First-principles data

Crystal & Symmetry & Case & Theory & Remark & Result \\
\hline
wurtzite Al0.67Sc0.33N with Zn on 2.08% of the cation sites and O on 2.08% of the anion sites & - & stress-free, one quasi-random Al31Sc16ZnN47O cell, lowest unconstrained path found for polarization reversal in 48 formula units & r²SCAN+rVV10 & not checked against measurements & polarisation switching barrier 60.7 meV per formula unit \\
m-ZrO$_{2}$ & - & Ga-Si pair (Ga$_{\mathrm{Zr}}$–Si$_{\mathrm{Zr}}$), in its lowest form at each charge & r²SCAN & not checked against measurements & lowest eigenvalue of the elastic dipole tensor in charge state -1, with the Fermi level at the VBM (positive for lattice expansion) -15.7 eV; middle eigenvalue of the elastic dipole tensor, charge state -1, E$_{F}$ at the valence band maximum (positive for lattice expansion) -3.9 eV; P$_{1}$ in the -1 charge state for E$_{F}$ = E$_{v}$ (elastic dipole principal values ordered P$_{1}$ ≥ P$_{2}$ ≥ P$_{3}$, positive for dilatation of the crystal) 7.5 eV \\
Σ19 (331) twin boundary in B20 CoSi & - & - & LDA + Landauer transport & the same calculation in r2SCAN missed its lab check on pure metals' clean boundaries; sensitive to the cell, as the crystal has few channels; its magnetic state is unsure & spin-up specific resistance 48.7 fΩ m²; RA_↓ 48.7 fΩ m² \\
amorphous GaZnO_x (Ga/Zn = 1/1) & - & Ga atom (bonded to 4 O at 1.79 to 1.87 Å), defect-free, quenched sample 5 & r²SCAN & such values missed their lab check; a learned potential made the glass & ⁷¹Ga NMR quadrupolar coupling parameter C_Q -19.7 MHz; quadrupole asymmetry parameter η 0.28 \\
ferroelectric Pca2_1 Hf$_{0.5}$Zr$_{0.5}$O$_{2}$(001) film sandwiched between O-terminated RuO$_{2}$(100) electrodes under short-circuit conditions & - & 8 cation planes thick, ordered alloy, rutile RuO2 strained to fit the film, abrupt single-domain model, polarization counted from cubic fluorite, with 1 O added for each outermost cation at its top interface, polarized away from the top interface & RPBE on r²SCAN+rVV10 geometries & the same calculation in HSE06 missed its lab check; sensitive to spin & electron SBH at the interface on the tail side of the polarization vector 3.52 eV; Φ$_{n}$ (P pointing toward the interface) 1.84 eV; hole Schottky barrier height with polarization pointing away from the interface 0.63 eV; p-type SBH (polarization into the interface) 2.32 eV \\
4H-SiC & - & F-on-C substitution paired with a vanadium-on-Si substitution, 4H polytype, charge +2, spin 1, on the hexagonal site of C and the quasi-cubic site of Si, about C1 symmetry, nucleus: Si with 4 C at 1.87 to 1.90 Å, 3.14 Å from the atom with the most spin, mean of 2 alike & PBEsol on HSE06 geometries & - & Voronoi spin population of the atom 0.013 electrons \\
amorphous Ta$_{2}$O$_{5}$ sandwiched between TiN(001) electrodes with 5.2 additional O atoms/nm² & - & O atom (bonded to 2 Ta at 1.88 to 1.97 Å with an angle of 138°; 2.5 Å from the defect's centre; 4.1 Å into the amorphous Ta2O5 from the electrode's outer plane) at interstitial O (1.8 Å into the amorphous Ta2O5 from the electrode's outer plane) in a stack & r²SCAN ΔSCF & atoms' shifts narrowly missed their lab check; one small model of the interface; includes a wider rearrangement of the stack; the oxide's binding energies are probably too high & Fermi-level-referenced O 1s binding energy (calibrated with one measured line) 530.19 eV \\
B$_{2}$H$_{6}$/GaN(0001) with OH and H$_{2}$O on the top-layer Ga atoms in a 3:1 ratio & - & coverage 0.95 per nm², reacted: split into B2OH6 (with OH from the surface, unbound) and H (on Ga), 1 B-H bond opened & RPBE-D3//r²SCAN+rVV10 & not checked against measurements; the slab has an unscreened polarization field; the surface is metastable, as it has a lower form; other products may be lower & energy of reactive adsorption from the gas phase, negative for exothermic adsorption -0.74 eV \\
SiO$_{2}$-covered 4H-SiC(11$\bar{2}$0) & - & Si atom (bonded to 3 C at 1.82 to 1.84 Å; 2.1 Å from the defect's centre; 6.9 Å into the 4H-SiC from the interface) at a C vacancy (charge +2; 6.9 Å into the 4H-SiC from the interface) in a stack & r²SCAN ΔSCF on HSE06 geometries & atoms' shifts narrowly missed their lab check; one small model of the interface; the frozen core made Si's shifts 12% too large in test molecules & ΔBE (Si 2p, same atom, with defect minus without) 1.01 eV \\
atomic Cl adsorbed on Si-terminated CoSi2(111) precovered with 1.8 PF3 per nm² & - & 1.12 nm² cell & optB88-vdW//rev-vdW-DF2 & the same calculation in rev-vdW-DF2 missed its lab check on clean surfaces & ΔE$_{ads}$ (negative for stable adsorption) -3.17 eV; shift in adsorption energy vs. the clean surface (positive if weaker) -0.01 eV \\
metathesis reaction TaH$_{2}$I$_{3}$ + BH$_{3}$ → TaH$_{3}$I$_{2}$ + BH$_{2}$I in the gas phase & - & - & collision-limit rate theory on PBE0-D3(BJ)//ωB97X-D3(BJ) & not checked against measurements; no saddle was found, and the real rate may be far lower; the pair may be trapped as a complex & log10 of an upper limit on the rate constant (cm³ molecule⁻¹ s⁻¹) at 100 °C in the high-pressure limit -18.9; log10 of an upper limit on the rate constant (cm³ molecule⁻¹ s⁻¹) at 200 °C in the high-pressure limit -16.5; log10 of an upper limit on the rate constant (cm³ molecule⁻¹ s⁻¹) at 300 °C in the high-pressure limit -14.8; log10 of an upper limit on the rate constant (cm³ molecule⁻¹ s⁻¹) at 400 °C in the high-pressure limit -13.6 \\
amorphous InGaO_x (In/Ga = 2/1) & - & O atom (bonded to 2 In and 1 Ga; 2.87 Å from the defect) at an O vacancy (charge +2; the missing O was bonded to 3 In; nearest metals In at 2.3 Å, In at 2.6 Å, Ga at 2.9 Å, In at 3.3 Å and Ga at 3.4 Å) & LAK on r²SCAN geometries & such values missed their lab check; a learned potential made the glass & nuclear quadrupole coupling constant C_Q of ¹⁷O 4.15 MHz \\
initially unpassivated niobium (110) surface with fluorine adsorbed to an areal density of 19.6 atoms/nm² & - & removal of one surface atom as NbF3(g), 0.92 nm² cell & RPBE//r²SCAN+rVV10 & not checked against measurements; a rebuilt layer, which a real surface needn't reach; an upper bound & E$_{rem}$, lowest value among the sites found, any ligands sourced from the surface 3.96 eV \\
an O vacancy in amorphous In-Zn oxide (In:Zn = 5:1) & - & 174-atom sample no. 2 & HISS & a learned potential made the glass; not checked against measurements & percolation threshold energy for long-range hopping above the most stable site, charge state +2 1.20 eV \\
bare (10$\bar{1}$0) face of AlN & - & C atom (bonded to 3 H and C; 2.5 Å above the adsorbate-free surface's top heavy atom) of intact adsorbed AlEt3, coverage 1.08 per nm² & PBEsol ΔSCF on r²SCAN+rVV10 geometries & not checked against measurements; partly dissociated, with a bond stretched by over 18%; at best metastable, as a reacted form is lower & carbon 1s core-electron binding energy shift (ΔCEBE) relative to the C site bonded to 3 H and one C in gaseous Al(C2H5)3 -0.60 eV \\
epitaxial Al$_{0.25}$Ga$_{0.75}$N constrained to the in-plane lattice of its GaN(0001) substrate & - & Ga atom (bonded to 3 N at 1.95 to 2.00 Å; 1.9 Å from the defect's centre; 0.9 Å into the GaN from the interface at the Ga face (0001) of GaN) at an N vacancy (charge 0; spin moment 1 μB; 1.6 Å into the GaN from the interface at the Ga face (0001) of GaN) in a stack & r²SCAN ΔSCF on HSE06 geometries & atoms' shifts narrowly missed their lab check; one small model of the interface; the alloy is an ordered stand-in; the mean of any spin-split line & ΔBE (Ga 2p, same atom, with defect minus without) -0.25 eV \\
beta-Ga$_{2}$O$_{3}$ & C2/m, No. 12 & Ir-on-Ga substitution (Ir$_{\mathrm{Ga}}$), charge +1, spin 1/2, on the Ga site with 6 O at a mean 2.00 Å, about Cs symmetry, nucleus: O with 2 Ga at 1.88 Å and 1 Ir at 1.95 Å, 1.95 Å from the atom with the most spin & HSE06 & - & l = 1 component of the spin population in the atom's PAW sphere 0.103 electrons \\
layered hexagonal (held flat) GaN with Cr on 8.33% of the cation sites & - & stress-free, one quasi-random Ga44Cr4N48 cell & GGA-PBEsol & not checked against measurements & total energy difference with respect to the wurtzite phase 395.2 meV per formula unit \\
reaction Ir(C2H4)2(Cp)* + O* → Ir(C2H4)2* + cyclo[CH(O)CHCHCHCH]* on Ir(100) & - & - & r²SCAN+rVV10//rev-vdW-DF2 & the same calculation in rev-vdW-DF2 missed its lab check; the path may rise further; a lower minimum lies just before the saddle; only an estimate, as no saddle converged & transition-state energy relative to the separately adsorbed reactants 0.27 eV \\
the gas-phase ligand exchange SiHCl3 + BBr3 → SiHBrCl2 + BBr2Cl & - & - & ωB97M-V//ωB97X-D3(BJ) & not checked against measurements & heat of reaction ΔH at 298 K -4.9 kJ mol⁻¹; Gibbs free energy change for the reaction at 100 °C and 1 bar -11.8 kJ mol⁻¹; Gibbs free energy change for the reaction at 200 °C and 1 bar -13.6 kJ mol⁻¹; Gibbs free energy change for the reaction at 300 °C and 1 bar -15.5 kJ mol⁻¹; Gibbs free energy change for the reaction at 400 °C and 1 bar -17.3 kJ mol⁻¹ \\
monoclinic HfO2 & P21/c & W on Hf's site next to a vacancy of Hf, charge -3, spin 1/2, about C1 symmetry, nucleus: Hf with 7 O at 2.04 to 2.23 Å, 3.44 Å from the atom with the most spin & HSE06 & hardly checked against measurements for such a metal; the isotropic part lacks core polarization & principal component of A(¹⁷⁷Hf) with the smallest absolute value 12.9 MHz; hafnium-177 hyperfine interaction tensor eigenvalue with the middle absolute value 13.3 MHz; hafnium-177 hyperfine interaction tensor eigenvalue farthest from zero 14.3 MHz \\
amorphous InZnO_x (In/Zn = 1/1) & - & In atom (bonded to 6 O; to 5 O without the defect; 3.18 Å from the defect) at interstitial H (charge -1; as a hydroxyl; nearest metals In at 2.6 Å, In at 2.7 Å, In at 3.2 Å, In at 3.2 Å and In at 3.4 Å) & LAK on r²SCAN geometries & such values missed their lab check, which had only other elements; a learned potential made the glass; it may ionize in a larger cell; metals trap two of the electrons, and in HSE06 such forms are almost never as stable as charge +1; the sign means little, as η is near 1 & nuclear quadrupole interaction constant C_Q(¹¹⁵In) -298 MHz \\
rutile GeO$_{2}$ & - & As-vacancy pair (As$_{\mathrm{Ge}}$–V$_{\mathrm{O}}$), charge 0, spin 1/2, about Cs symmetry, nucleus: O with 1 As at 1.90 Å and 2 Ge at 1.90 to 1.95 Å, 4.38 Å from the atom with the most spin & HSE06 & this charge is never the stable one & isotropic hyperfine parameter a for ¹⁷O -17.3 MHz; axial component of the ¹⁷O hyperfine tensor, (A∥ − A$_{iso}$)/2 -3.05 MHz; ¹⁷O quadrupole coupling constant 8.84 MHz; η 0.37; Voronoi spin population of the atom 0.018 electrons; net s-electron spin within the atom's projector augmented-wave sphere 0.002 electrons \\
reaction Ni(iPr-amd)2* → Ni(CH3CH(CH3)NC(CH3)NC(CH3)CH3)(iPr-amd)* + H* on Al-terminated Ni2Al3(10-11) & - & iPr-amd: N,N'-diisopropylacetamidinate & harmonic transition-state theory on rev-vdW-DF2 & this method missed its lab check on barriers; the barrier may be far too high, as the path may not begin at the reactant's lowest pose & log10(k$_{f}$/s⁻¹) at 200 °C -1.4; log10(k$_{f}$/s⁻¹) at 300 °C 1.2; log10(k$_{f}$/s⁻¹) at 400 °C 3.0; 300 °C reverse rate constant per site at unit coverages, log10(k/s⁻¹) -1.3; log10 of the reactive sticking coefficient at 300 °C 0.0 \\